When TiMnBe4 (space group #216) is calculated with r2SCAN, the cell volume per atom is 10 Å3/atom.
When Cs2RbCl3 (space group #65) is calculated with DD-r2SCANH with spin-orbit coupling, the theoretical energy gap is 8.5 eV.